First-principles data

rhodium aluminide (RhAl) (space group Pm-3m), interstitial argon (Ar_i) diffusion | DFT-r2SCAN (remark: not checked against measurements; the small cell strains the interstitial, raising its energy; the small cell strains the saddle, raising its energy; a lower path may have been missed) | 3D migration energy barrier Em without zero-point correction 0.25 eV | Em (3D diffusion, with ZPE) 0.23 eV
platinum dialuminide (PtAl2) (space group Fm-3m), interstitial iodine (I_i) diffusion, in its equilibrium configuration I kicks out a host Pt atom and occupies its site | DFT-r2SCAN (remark: not checked against measurements; the lowest interstitial has a host atom off its site, which may take a high barrier to reach; in the undisturbed crystal it would dissolve less, bind to vacancies much more strongly and perhaps move faster) | 3D migration energy barrier Em without zero-point correction 2.62 eV | Em (3D diffusion, with ZPE) 2.62 eV
niobium mononitride (NbN) (space group P-6m2), interstitial fluorine (F_i) diffusion | r²SCAN+rVV10 on rescaled r²SCAN geometries (remark: not checked against measurements) | 3D migration energy barrier Em without zero-point correction 4.43 eV | activation energy for three-dimensional migration including r2SCAN zero-point energy 4.38 eV
MoSi2 (space group I4/mmm), F migration by the interstitial mechanism | RPBE on rescaled r²SCAN geometries (remark: not checked against measurements) | 3D migration energy barrier Em without zero-point correction 0.62 eV | activation energy for three-dimensional migration including r2SCAN zero-point energy 0.61 eV
N5 Ta4 (space group I4/m), interstitial boron (B_i) diffusion | RPBE on rescaled r²SCAN geometries (remark: not checked against measurements; the barrier for three-dimensional diffusion is at rougher settings; one hop wasn't confirmed by a DFT saddle, so a barrier may be higher; a lower path may have been missed) | 3D migration energy barrier Em without zero-point correction 3.17 eV | activation energy for three-dimensional migration including r2SCAN zero-point energy 3.14 eV
elemental silver (Ag) (space group Fm-3m), interstitial chlorine (Cl_i) diffusion | DFT-r2SCAN (remark: not checked against measurements) | 3D migration energy barrier Em without zero-point correction 0.29 eV | Em (3D diffusion, with ZPE) 0.28 eV